DFT results

When Sr2SiF8 (space group C2/m) is calculated with r²SCAN (remark: has imaginary modes), the frequency of the most unstable phonon mode is -16 1/cm, the maximum phonon frequency is 880 1/cm and the highest zone-center longitudinal optical phonon frequency is 880 1/cm.
We ran r²SCAN on A15 V3Ir (space group Pm-3n, no. 223) and found that its vibrational free energy at 50 K is 41 meV per atom, its vibrational free energy at 100 K is 39 meV per atom, its vibrational free energy at 200 K is 27 meV per atom, its vibrational free energy at 298 K is 4 meV per atom, its vibrational free energy at 600 K is -106 meV per atom and its vibrational free energy at 1000 K is -311 meV per atom.